DFT results

[r2SCAN+U+rVV10] CsLiFe2Cl6 in P1: enthalpy of formation = -1.55 eV per atom
[r2SCAN+rVV10] Li4Pa3Se8 in R-3m: nearest-neighbour Li–Se distance = 2.48 Å, distance between nearest lithium atoms = 2.69 Å, nearest-neighbour Pa–Se distance = 2.86 Å
[r2SCAN meta-GGA] intermetallic CaZn₂Al₂ in P4/nmm: N(EF) = 0.35 per eV per atom
[r2SCAN+U] Mg₃MnO₂(BO₃)₂ in C2/m: local magnetic moment on Mn = 2.78 μ_B
[r2SCAN meta-GGA] barium zinc platinum oxide (Ba₂ZnPtO₆) in Fm-3m: theoretical energy band gap = 0.00 eV
[r2SCAN meta-GGA] lanthanum platinum oxide (LaPt₂O₄) in I4₁/a: theoretical band gap including spin-orbit coupling = 0.00 eV
[r2SCAN meta-GGA] Sr₂ZnPN in P2₁/m: modulus of rigidity (G) = 36.7 GPa, modulus of elasticity in tension = 91.4 GPa, Poisson ratio = 0.25, calculated density = 4.37 g/cm3, bulk modulus = 58.9 GPa, elastic anisotropy index Aᵁ = 0.29
[r2SCAN meta-GGA] CaLaAg2 in Fm-3m: K0 = 50 GPa
[r2SCAN meta-GGA] scandium hafnium carbide (Sc₅HfC₄) in C2/m: plasma frequency ωp = 1.85 eV, root-mean-square Fermi velocity = 3.21 ×10⁵ m/s, resistivity–mean free path product (ρλ) = 53.9 ×10⁻¹⁶ Ω m², lowest Drude plasma frequency = 1.09 eV, max. plasma freq. = 2.23 eV, ρλ along the most favorable axis = 38.8 ×10⁻¹⁶ Ω m²
[r2SCAN+rVV10] Cs2Pr2ThTe6 in C2/m (remark: 4f levels left out): theoretical smallest valence-to-conduction band separation at the same k-point = 1.96 eV, theoretical band gap including spin-orbit coupling = 1.46 eV, theoretical spin-orbit-corrected direct band-gap energy = 1.89 eV
[r2SCAN+rVV10] C₁₇H₁₅NO₄S in P-1: electron effective mass at 4° from the b axis = 4.7 m_0, CB effective mass me* at 4° from the a* direction = 13 m_0
[r2SCAN meta-GGA] NbMoRh6 in P4/mmm: N(EF) = 0.59 per eV per atom
[r2SCAN+U] manganese cordierite Mn₂Al₄Si₅O₁₈: Vzz at the Mn nucleus = 4.27 ×10²¹ V/m², EFG asymmetry (Mn) = 0.28, magnitude of the Mn quadrupole coupling constant = 34.1 MHz, highest ν_NQR(Mn) = 10.1 MHz
[r2SCAN shifted to the HSE06 gap] zirconia in Pnma: photon energy hν at the 1 per micron onset of direct absorption = 6.10 eV, theoretical energy difference ΔE (absorption onset minus band gap) = 0.29 eV, photon energy hν at the 10 per micron onset of direct absorption = 6.26 eV, α at 589 nm (direct transitions only) = 0.00 per μm, ideal solar cell efficiency η (thickness L = 0.5 μm, direct absorption) = 0.0 %
[r2SCAN meta-GGA] intermetallic Sc₃TiPd₄ in I4/mmm: local magnetic moment on Ti = 0.43 μ_B
[r2SCAN+rVV10] bismuth diselenide in C2/m: average partial charge on bismuth by Bader partitioning = 1.13 e, average partial charge on selenium by Bader partitioning = -0.56 e